{"formula": "fluorite CaF2", "experimental value": "density 3.18 g/cm³ (natural), cohesive energy 5.36 eV per atom (heats of formation)", "xc": "r2SCAN", "mass per unit volume [g/cm³]": 3.22, "energy relative to the most stable decomposition products [meV per atom]": -1359, "atomization energy per atom [eV atom⁻¹]": 5.53}
{"formula": "In3Cd2Li3", "sg": "Immm", "xc": "r2SCAN", "shear elastic modulus [GPa]": 19, "Young's modulus E [GPa]": 49}
{"formula": "Co5MoTi6", "sg": "Immm", "xc": "r2SCAN", "width of the photon-energy interval showing hyperbolic behaviour [eV]": 0.00, "CIELAB chroma": 2, "CIE L*": 79, "colour coordinate a*": 1, "color coordinate b*": -2, "minimum plasma energy over polarizations [eV]": 3.27}
{"formula": "USrBa2O6", "sg": "R-3", "case": "wavelength: 193", "xc": "HSE06 with independent particles, at long wavelengths", "zero-frequency refractive index n(0) from HSE06 bands in the IPA": 1.93, "Δn(ω→0) (IPA on HSE06 bands)": 0.024}
{"formula": "Ca2CoSi2O7", "sg": "P-421m", "xc": "r2SCAN+U, for one domain at 0 K", "magnitude of d33 along [001] [pC/N]": 0.0}
{"formula": "pyrite-type GeN2", "xc": "Boltzmann equation in r2SCAN", "r2SCAN BTE coherent share of κ_lat at 300 K [%]": 0.36, "ratio of κL in the most conductive direction to that in the least conductive at 300 K (Boltzmann transport, r²SCAN)": 1.00, "r2SCAN phonon thermal conductivity κph in the direction of poorest heat conduction at 300 K [W/(m K)]": 77.0, "mean relative phonon linewidth at 300 K (BTE, r2SCAN) [%]": 0.49, "lattice thermal conductivity (κxx + κyy + κzz)/3 at 300 K (r2SCAN, BTE) [W/(m K)]": 77.24}
{"formula": "Zr3Ag4Zn2", "sg": "Cccm", "case": "(001) surface", "xc": "r2SCAN+rVV10", "surface energy [J/m²]": 1.82}
{"formula": "Cd3SeS2", "sg": "Imm2", "case": "temperature: 300, grain: 20", "xc": "Boltzmann equation in the hybrid HSE06", "average κL at 300 K (HSE06, BTE) [W/(m K)]": 11.07, "lattice thermal conductivity along the least conductive direction at 300 K (BTE, HSE06) [W/(m K)]": 10.67, "highest-to-lowest directional ratio of lattice thermal conductivity κl at 300 K obtained by solving the BTE with HSE06": 1.06, "average phonon linewidth-to-frequency ratio at 300 K from the Boltzmann transport equation with HSE06 [%]": 1.75, "κC/(κP + κC) at 300 K (phonon BTE, HSE06) [%]": 0.88, "isotropically averaged κph for 20 nm grains at 300 K at the HSE06 level [W/(m K)]": 1.85}
{"formula": "Nb3MoS8", "sg": "Pm", "xc": "optB86b-vdW", "mass per unit volume [g/cm³]": 4.64, "energy relative to the most stable decomposition products [meV per atom]": 13, "total density of states (TDOS) at EF [per eV per atom]": 0.67}
{"formula": "TcCe2", "sg": "Pnma", "xc": "r2SCAN", "remark": "the magnetic order is undecided", "magnetic moment per atom [μB per atom]": 0.35}
{"formula": "Sr2Ga2S5", "sg": "P-3m1", "xc": "TASK", "excess of the minimum direct energy gap over Eg (DFT, TASK functional) [eV]": 0.00}
{"formula": "HgTm4S2", "sg": "Cmcm", "xc": "r2SCAN", "Drude plasma frequency calculated with r2SCAN [eV]": 2.85, "r2SCAN square-wire resistivity ρ (w = 8 nm, T = 300 K) [μΩ cm]": 51.2, "phonon contribution to the electrical resistivity at 77 K (Ziman formula) [μΩ cm]": 14.00, "electron transport lifetime τtr at 300 K (Drude model, r2SCAN) [fs]": 8.7, "temperature coefficient of the phonon-limited resistivity at 300 K in r2SCAN [% per K]": 0.350, "resistivity ratio of the least conductive to the most conductive direction at the r2SCAN level": 3.74}
{"formula": "pyrite-type SnO2", "xc": "r2SCAN", "r2SCAN-BTE phonon thermal conductivity at 300 K, maximised over all directions [W/(m K)]": 19.98}
{"formula": "Ga2BaGeSe6", "sg": "P1", "experimental value": "Ga2BaGeSe6 (R3): band gap 2.81 eV", "xc": "HSE06", "calculated Eg^dir [eV]": 2.86}
{"formula": "Ba3Ti3O12B2", "sg": "P31m", "xc": "HSE06", "calculated Eg^dir [eV]": 4.58}
{"formula": "Fe8VZr3(01-12) slab", "sg": "R3m", "xc": "r2SCAN", "surface energy [J/m²]": 2.39}